Calculations on a 2D form of alpha-Cl2Mg (R-3m) (3 layers) with PBE+D3(BJ) yield an IP of 8.1 eV.
Calculations on a substitutional arsenic impurity at the sulfur site in a sheet of GaSSeTl (25% As) with DFT (LDA) (remark: doubtful) yield an electron work function of 5.8 eV.
Calculations on the tetragonal AuPb4Rh(100) surface (I422) (14.2 Å film) with DFT (LDA) yield a DOS near E_F (about ±0.2 eV) of 0.508 states/eV per atom.
With DFT-PBEsol, we obtain for the rhombohedral FeNi2Pt2(10-11) surface (R-3m) (6.9 Å film) a DOS near E_F (about ±0.2 eV) of 1.443 states/eV per atom, a spin polarization P close to the Fermi level of -39.40 % and a highest spin magnetic moment among all atomic sites of 2.776 μ_B.
With DFT-PBE, we obtain for monoclinic ordered In0.75Al0.25N (Pm) a volumetric mass density of 6.098 g/cm³, an average distance from each atom to its closest neighbor of 2.039 angstrom, an a of 5.609 angstrom, a unit cell dimension b of 3.448 angstrom, a unit cell dimension c of 6.019 angstrom and a cell angle beta (conventional cell) of 90.22 degrees.
Calculations on a neutral chlorine vacancy defect in tetragonal Cl4Cs2Pd (P4/mmm) (28-atom cell, from the pure elements) with DFT-PBE (remark: doubtful: it includes the strain energy of another functional's geometry) yield a ΔE_f of 2.3 eV.
Calculations on B2 CuPd (Pm-3m) with DFT-PBEsol yield an a of 2.963 angstrom, a volumetric mass density of 10.85 g/cm³, an average distance from each atom to its closest neighbor of 2.566 angstrom and a mean Pd–neighbor distance (8 nearest neighbors) of 2.566 angstrom. As measured, it has a = 2.99 Å (CsCl type).
Calculations on a neutral C interstitial in WCo3 (Pm-3m) (32-atom cell) with DFT-PBE yield a DOS near E_F (about ±0.4 eV) of 0.795 states/eV per atom, a spin polarization P close to the Fermi level of -2.81 % and a highest spin magnetic moment among all atomic sites of 0.093 μ_B.
With DFT-PBE, we obtain for the (001) surface of Ru (Fm-3m) (9.4 Å film) a computed energy band gap of 0.0 eV. In the lab, bulk Ru (hexagonal, P63/mmc) shows a band gap of 0 eV (a metal, no gap).
With DFT-PBE, we obtain for the tetragonal InKS2(110) surface (I-42d) (7.6 Å film) an EA of 2.9 eV.
With DFT-PBEsol, we obtain for a neutral La vacancy in FeB-type LaSi (Pnma) (32-atom cell) a DOS near E_F (about ±0.4 eV) of 0.792 states/eV per atom.
Calculations on the (0001) surface of β-Si3N4 (P63/m) (7.3 Å film) with SCAN (remark: doubtful: it includes the strain energy of another functional's geometry) yield a specific surface energy of 3.0 J m⁻². As measured, Si3N4 (phase not stated) has a mean surface energy of 1.8 J/m² (clean powder surface).
With DFT-PBE, we obtain for monoclinic Li4O6PbZr (C2) (remark: doubtful) a hole effective mass (harmonic mean over directions) of 3.146 m0.
Calculations on a substitutional bismuth impurity at the germanium site in rhombohedral GeSSb2Te3 (R3m) (1 in 4) with r2SCAN+rVV10 yield a computed widest band gap in the vicinity of the Fermi level of 0.308 eV and a computed highest occupied to lowest unoccupied eigenvalue gap of 0.000 eV.
Calculations on cubic AuCdLi2 (Fm-3m) with DFT (r2SCAN) yield an a of 6.323 angstrom.
Calculations on a neutral carbon vacancy defect in cubic ordered Sn0.75Si0.25C (P-43m) (32-atom cell) with DFT (LDA) (remark: doubtful: the moment doesn't fit the electron count, so bands are partly filled on this k-mesh) yield a net μ_spin per cell of 0.518 μ_B and a highest spin magnetic moment among all atomic sites of 0.027 μ_B.
Calculations on the neutral oxygen interstitial in hexagonal ordered Sn0.5Ge0.5 (P63mc) (36-atom cell) with DFT-PBEsol yield a max. displacement of host atoms of 0.481 angstrom.
With DFT (LDA), we obtain for Sn substituting for Al in Ga2AlN3 (I-4m2) (1 in 5) (remark: doubtful: it includes the strain energy of another functional's geometry) a substitution energy of 4.7 eV.
With rev-vdW-DF2, we obtain for Mg3ICl5 (P31m) a Hill-averaged shear modulus G_H of 10.52 GPa, a VRH Young's modulus of 26.66 GPa, an ω_max(Γ) of the simulation cell of 330.1 cm-1, an E_mix (ref. MgI2 and MgCl2, both P-3m1) of 22.16 meV/atom and a Hill-averaged Poisson ratio of 0.267.
Calculations on the rhombohedral Co9Ta2W(0001) surface (R-3m) (12.3 Å film) with DFT-PBEsol yield a DOS near E_F (about ±0.2 eV) of 1.306 states/eV per atom.
Calculations on a substitutional copper impurity at the beryllium site in hexagonal BeF2 (P6222) (1 in 9) with LDA+U yield a net μ_spin per cell of 1 μ_B and a highest spin magnetic moment among all atomic sites of 0.812 μ_B.
With DFT (LDA), we obtain for W2GeSi3 (Amm2) a computed energy band gap of 0.0 eV.
With DFT-PBEsol, we obtain for Ti2CrWC4 (R-3m) a heat of formation of -0.5 eV per atom.
With PBE0, we obtain for Fe substituting for Mo (next to 6 Se) in Mo2SSe3 (P3m1) (1 in 8) a highest spin magnetic moment among all atomic sites of 3.052 μ_B.